{"formula": "palladium silicide", "sg": "P-62m, no. 189", "case": "scandium impurity atoms dissolved, chemical-potential range limited by precipitation of the pure elements or by vacancies forming spontaneously, without other compounds as competing phases", "xc": "RPBE on r2SCAN geometries", "remark": "the same calculation in r2SCAN missed its lab check", "activation energy for Pd-vacancy-mediated diffusion at equilibrium under Pd-rich conditions, referenced to the most stable site [eV]": 3.90, "equilibrium Ea for Pd-vacancy-assisted diffusion from the ground-state site, Si-rich [eV]": 1.44}